First-principles data

HSE06 gives Ti$_{2}$PdAg (P4/mmm) a lowest zone-center optical phonon frequency (negative if imaginary) of 83.82 cm⁻¹. HSE06 predicts that CoCu$_{2}$SiSe$_{4}$ (I-42m) (remark: not the ground state) has a formation energy per atom of -0.53 eV atom⁻¹. r2SCAN+D3(BJ)-ATM predicts that KGaO$_{2}$ (P6$_{3}$/mmc) has a formation energy per atom of -1.95 eV atom⁻¹. SOGGA gives BiGa$_{2}$Al$_{3}$As$_{6}$ (P3m1) a volume of 24.4 Å^3/atom.